DFT results

Calculations on CsMg2Cl5 (space group #5) with PBEsol yield an elastic Debye temperature of 119.4 K.

With PBEsol, we obtain for ScZr3 (space group #123) an elastic Debye temperature of 267.8 K.

Calculations on Ca2WO5 (space group #5) with PBEsol yield an elastic Debye temperature of 346.0 K.

Calculations on CuAl3As2Se2 (space group #115) with r²SCAN yield an elastic Debye temperature of 351.9 K.